Calculated properties

Compound, Symmetry, Functional, Result
Hf₄Zr₂GaBi₂, "Amm2, no. 38", MACE-MPA-0 (machine-learned potential), volume 22.2 Å³/atom
ordered Cs₂Rb₀.₅K₀.₅As, "P6̄2m, no. 189", DFT-HSE06, calculated smallest direct gap 0.692 eV